{"compound": "NiGeF4", "space_group": "Pmn2_1", "method": "DFT (PBEsol)", "remark": "doubtful", "lattice constant b [Å]": 5.788, "c lattice constant [Å]": 5.135}
{"compound": "GdCoIn5", "space_group": "P4/mmm", "method": "DFT (PBEsol)", "remark": "without LO-TO splitting", "maximum zone-center phonon frequency (no LO-TO splitting) [cm⁻¹]": 200}
{"compound": "Mn2Ir", "space_group": "C2/m", "method": "PET-OMat-S (machine-learned potential)", "remark": "without LO-TO splitting", "maximum zone-center phonon frequency (no LO-TO splitting) [cm⁻¹]": 322}
{"compound": "HfCrN", "space_group": "P4/nmm", "system": "+2% uniaxial strain along [001]", "method": "PBEsol+DMFT", "calculated bandgap energy [eV]": 0.00}
{"compound": "MnNiSb2", "space_group": "P-3m1", "method": "SCAN", "remark": "not the ground state", "N(E) within ~0.2 eV of EF [states/eV per atom]": 0.590, "average vF [10⁵ m/s]": 5.054, "spin polarization near the Fermi level [%]": -33.72, "largest single-site spin moment (m_max) [Bohr magnetons]": 3.908}
{"compound": "Hf5FeZn4", "space_group": "P4/mmm", "method": "HSE06 hybrid DFT", "calculated bandgap energy [eV]": 0.00}
{"compound": "PbSn2ZnTe4", "space_group": "Pmm2", "method": "PET-OMAD-S (machine-learned potential)", "formation energy [eV atom⁻¹]": -0.25}
{"compound": "CuCd2ScTe4", "space_group": "Ama2", "method": "r2SCAN meta-GGA", "formation energy [eV atom⁻¹]": -0.65}
{"compound": "Sc2Zn2SiGe", "space_group": "P-6m2", "system": "on the lattice of Eu2Zn2SiGe", "method": "DFT (PBEsol)", "N(E) within ~0.2 eV of EF [states/eV per atom]": 0.668}
{"compound": "FeRu5Si4", "space_group": "P4/mmm", "method": "HSE06 hybrid DFT", "remark": "not the ground state", "formation energy [eV atom⁻¹]": -0.75}
{"compound": "In8As3Sb5", "space_group": "C222", "system": "-1.6% uniaxial strain along [100]", "method": "PET-OMat-S (machine-learned potential)", "V/N [Å³/atom]": 26.0}
{"compound": "CsTaBr3", "space_group": "P6_3/mmc", "method": "DFT (PBEsol)", "V/N [Å³/atom]": 30.4}
{"compound": "C18H10F3NO6S4", "space_group": "P-1", "system": "at 1 GPa", "method": "rVV10", "remark": "without LO-TO splitting", "maximum zone-center phonon frequency (no LO-TO splitting) [cm⁻¹]": 3143}
{"compound": "CrIBr2", "space_group": "C2", "system": "spins ferromagnetic", "method": "TASK", "largest single-site spin moment (m_max) [Bohr magnetons]": 3.424}
{"compound": "TaAu6Ni2", "space_group": "C2/m", "method": "DFT (PBEsol)", "calculated bandgap energy [eV]": 0.00}
{"compound": "CuGaClBr3", "space_group": "P1", "method": "HSE06 hybrid DFT", "calculated bandgap energy [eV]": 3.50}
{"compound": "NaInAsH", "space_group": "P6_3mc", "method": "MACE-MPA-0 (machine-learned potential)", "K0 [GPa]": 24}
{"compound": "Mg4ZnSSe4", "space_group": "P1", "method": "HSE06 hybrid DFT", "V/N [Å³/atom]": 24.9}
{"compound": "GeSi5", "space_group": "P3m1", "method": "GW (G₀W₀@PBEsol)", "calculated minimum direct energy gap [eV]": 1.391}
{"compound": "C7H5Br2NO2", "space_group": "P-1", "system": "at 3 GPa", "method": "HSE06+D3(BJ)", "calculated bandgap energy [eV]": 3.55}
{"compound": "CeFe3B2", "space_group": "P6/mmm", "method": "PET-OMat-S (machine-learned potential)", "formation energy [eV atom⁻¹]": -0.38}
{"compound": "BiSe2", "space_group": "C2/m", "method": "DFT-LDA", "calculated minimum direct energy gap [eV]": 0.659}
{"compound": "K2NiF4-type Ba2SnO4", "method": "HSE06 hybrid DFT", "single-crystal elastic constant C33 [GPa]": 193.0, "single-crystal elastic constant C44 [GPa]": 46.16, "polycrystalline Poisson's ratio ν (Hill average)": 0.279, "polycrystalline P-wave velocity [km s⁻¹]": 5.274, "transverse elastic wave velocity in the polycrystal [km s⁻¹]": 2.921, "Debye temperature (elastic) [K]": 381.8}
{"compound": "MnFe3Co", "space_group": "I4mm", "method": "HSE06 hybrid DFT", "calculated bandgap energy [eV]": 0.00}
{"compound": "TiWAl10", "space_group": "P312", "system": "+1% biaxial strain in the (0001) plane", "method": "SCAN+rVV10", "remark": "doubtful", "largest single-site spin moment (m_max) [Bohr magnetons]": 0.733}
{"compound": "HfTi2S4Se2", "space_group": "P-3m1", "method": "r2SCAN+D3(BJ)", "V/N [Å³/atom]": 21.1}
{"compound": "HfZr2NiSi4", "space_group": "Pm", "method": "DFT (PBEsol)", "V/N [Å³/atom]": 16.1}
{"compound": "Co2FeSi", "space_group": "P4/mmm", "method": "DFT (PBEsol)", "V/N [Å³/atom]": 10.6}
{"compound": "CoPtAg2Al4", "space_group": "P4mm", "method": "WC", "N(E) within ~0.2 eV of EF [states/eV per atom]": 0.320, "spin polarization near the Fermi level [%]": -1.87, "largest single-site spin moment (m_max) [Bohr magnetons]": 0.583}
{"compound": "Ba2PtCuAl4", "space_group": "Amm2", "method": "SevenNet-l3i5 (machine-learned potential)", "modulus of rigidity (Hill average) [GPa]": 18.96, "E_VRH [GPa]": 50.29, "polycrystalline Poisson's ratio ν (Hill average)": 0.327, "polycrystalline P-wave velocity [km s⁻¹]": 3.671, "transverse elastic wave velocity in the polycrystal [km s⁻¹]": 1.863, "Debye temperature (elastic) [K]": 214.4}
{"compound": "UReB3", "space_group": "P63/mmc", "system": "+1.2% biaxial strain in the (0001) plane", "method": "r2SCAN meta-GGA", "N(E) within ~0.2 eV of EF [states/eV per atom]": 0.712, "strain energy per atom [meV/atom]": 6.585, "average in-plane stress (tensile positive) [GPa]": 7.329}
{"compound": "CdInAsS", "space_group": "R3m", "method": "SOGGA", "V/N [Å³/atom]": 26.3}